Computed values

BEEF-vdW, on RPBE's structures run on W2Pt2C (P6_3/mmc, #194), (0001) surface plane, slab: large finished: ΔE_ads of F* (DFT, BEEF-vdW) = 0.00 eV